According to HSE06-D3(BJ)//r²SCAN+rVV10, the reaction Zr* + 4 F* + 2 pyridine(g) → Zr vacancy + ZrF4(py)2(g) (py = pyridine) at a top Zr atom (originally bonded to 6 F) on non-crystalline ZrF4 (1.39 nm^2 surface supercell) (remark: not checked against measurements; one site of one small amorphous model) has an overall energy of reaction per atom etched of 0.71 eV.